Calculated properties

Ti2HfC (space group P63/mmc) by DFT (r2SCAN) → room-temperature resistivity 41.2 μΩ cm
cobalt carbide (Co2C) (space group Pnnm, no. 58), [100] axis strained uniaxially by -1.2% by hybrid DFT (HSE06) (remark: without LO-TO splitting) → maximum zone-center phonon frequency (no LO-TO splitting) 669 cm⁻¹
BeAg2GeTe4 (space group I-42m, no. 121) by DFT (r2SCAN) (remark: without LO-TO splitting) → maximum zone-center phonon frequency (no LO-TO splitting) 435 cm⁻¹
Au3Pd2In (space group P-6m2), on the lattice of Au3Ag2In by PBEsol+DMFT → calculated band gap Eg 0.00 eV
hcp Ag, +1.5% shear deformation between [11-20] and [0001] by DFT-PBEsol (remark: without LO-TO splitting) → maximum zone-center phonon frequency (no LO-TO splitting) 173 cm⁻¹
SrMg3S4 (space group P4/mmm) by DFT (LDA) → calculated band gap Eg 2.02 eV
Ag2HgSiS4 (space group I-42m) by PET-OMat-S (machine-learned potential) → wavenumber of the lowest-lying optical phonon at the Brillouin zone centre (negative if imaginary) 30.96 cm⁻¹, average lattice thermal conductivity at room temperature 0.571 W m⁻¹ K⁻¹, κL (⊥ c, 300 K) 0.602 W m⁻¹ K⁻¹, lattice thermal conductivity κL along c at room temperature 0.510 W m⁻¹ K⁻¹, orientation-averaged phonon thermal conductivity at room temperature for isotopically pure material 0.572 W m⁻¹ K⁻¹
In2AlPSb2 (space group I-4m2, no. 119) by DFT-PBEsol (remark: without LO-TO splitting) → maximum zone-center phonon frequency (no LO-TO splitting) 326 cm⁻¹
intermetallic LuScTi4Co6 (space group I4/mmm, no. 139) by MS-PBEl → magnetization M 0.37 μ_B/atom
intermetallic CaMgAu2 (space group P4/mmm, no. 123), +3.6% shear deformation between [100] and [001] by PET-MAD-S 1.6 (machine-learned potential) (remark: without LO-TO splitting) → maximum zone-center phonon frequency (no LO-TO splitting) 245 cm⁻¹
Au4SiP (space group R-3m, no. 166) by r²SCAN+SOC → density of states within about 0.2 eV of the Fermi energy 0.377 states/eV per atom
Zr3Pd2PtZn3In3 (space group Imm2) by r²SCAN+D3(BJ)-ATM → calculated band gap Eg 0.00 eV